DFT results

## Hf2SiAsTe2 (P-4m2)
rev-vdW-DF2 results
electronic DOS in a window of about ±0.4 eV centered on the Fermi energy: 0.249 states/eV per atom

## ZrTa5Al3C3 (Cm)
DFT-r2SCAN results
electronic DOS in a window of about ±0.4 eV centered on the Fermi energy: 0.273 states/eV per atom
frequency of the highest optical mode at Γ in the computed cell: 695.9 1/cm
ΔH_mix relative to Zr2AlC (R3m) and Ta2AlC (R3m): -11.94 meV per atom

## Lu2ScSn3O6 (C2/m)
DFT-HSE06 results
electronic DOS in a window of about ±0.4 eV centered on the Fermi energy: 0.111 states/eV per atom
frequency of the highest optical mode at Γ in the computed cell: 583.2 1/cm
ΔH_mix relative to ScSnO2 (R-3m) and LuSnO2 (R-3m): 3.629 meV per atom

## La2Y2GePTe2 (P2/m)
DFT-r2SCAN results
electronic DOS in a window of about ±0.4 eV centered on the Fermi energy: 0.300 states/eV per atom
frequency of the highest optical mode at Γ in the computed cell: 262.3 1/cm
ΔH_mix relative to La4GePTe2 (P2/m) and Y4GePTe2 (P2/m): 27.34 meV per atom

## ZrSe (P4/nmm)
DFT-r2SCAN results
electronic DOS in a window of about ±0.4 eV centered on the Fermi energy: 0.559 states/eV per atom
frequency of the highest optical mode at Γ in the computed cell: 233.1 1/cm

## Co2PtNiAlSi (I212121), -1% biaxial strain in the (100) plane
optB88-vdW results
electronic DOS in a window of about ±0.4 eV centered on the Fermi energy: 0.910 states/eV per atom

## YAl3Hf2N4 (Cm)
BEEF-vdW results
electronic DOS in a window of about ±0.4 eV centered on the Fermi energy: 0.317 states/eV per atom
ΔH_mix relative to Al2HfN2 (R-3m) and Y2HfN2 (R-3m): 57.27 meV per atom

## CoS (cobalt(II) sulfide) (P4/nmm)
GAM results
electronic DOS in a window of about ±0.4 eV centered on the Fermi energy: 0.764 states/eV per atom
degree of spin polarisation around EF: 29.69 %
maximum spin magnetic moment on a single atom: 0.547 μ_B